First-principles data

Cd₂Hg₄S₃Se₃ (P3m1)
functional: HSE12s
calculated band-gap energy: 0.52 eV

W3MoO12 (I4mm), at 12 GPa
functional: r²SCAN
calculated band-gap energy: 0.73 eV